Simulation summary

Q: What does rev-vdW-DF2 + harmonic transition-state theory give for outward N diffusion at Mo(111) (θ_N = 5.8 nm⁻² (3 atoms/cell), least-bound atom, IS: lowest minimum at depth 2.15–4.3 Å, FS: lowest subsurface minimum at depth ≤ 2.15 Å, rest of the adlayer still adsorbed) (remark: not checked against measurements)?
A: The log₁₀[k(200 °C)/s⁻¹] is -0.4, the log₁₀[k(300 °C)/s⁻¹] is 1.9 and the log₁₀[k(400 °C)/s⁻¹] is 3.6.

Q: What does RPBE + harmonic transition-state theory on rescaled rev-vdW-DF2 geometries and vibrations give for inward diffusion of B at the Mo/Si-terminated tetragonal MoSi2(110) surface (1.9 B atoms/nm², from its most stable site up to 2.15 Å deep to that 2.15 to 4.3 Å deep) (remark: not checked against measurements; metastable, as a structure with a displaced host atom lies lower; the saddle leads to a state with a displaced host atom)?
A: The log₁₀[k(200 °C)/s⁻¹] is -6.6, the log₁₀[k(300 °C)/s⁻¹] is -3.2 and the log₁₀[k(400 °C)/s⁻¹] is -0.8.